Computed values

Cs2MgAu4 (Pnma) was studied in r2SCAN, where its net spin moment equals 0.0 μB per atom.

Co6NiPt (Fm-3m) was studied in r2SCAN, where its atomic volume equals 12 Å³ per atom.

Within r²SCAN+U, CoAgCaF6 (P212121) is found to have a calculated band gap of 0.9 eV.

CaF2 (I4/mmm) was studied in r2SCAN, where its density ρ equals 3.67 g/cm3 and its atomization energy per atom equals 5.14 eV per atom. In experiments on CaF2 (Fm-3m), the cohesive energy is 1548 kJ/mol (298 K, enthalpy of atomization at 25 C). In experiments on CaF2 (fluorite, Fm-3m), the density is 3.2 g/cm³ (specific gravity).